DFT results

* Ca7CdO8 [#123]: r2SCAN self-trapping energy E_ST of a hole 0.12 eV, self-trapped hole level depth 0.82 eV
* Na2Zr7N10 [C2/m]: r2SCAN enthalpy of formation -1.61 eV/atom
* Mg3O12TeW2 [#13], (0 1 0) surface plane: r2SCAN ionization potential 7.04 eV
* Ag48In15P [#187]: r2SCAN bulk modulus B 93 GPa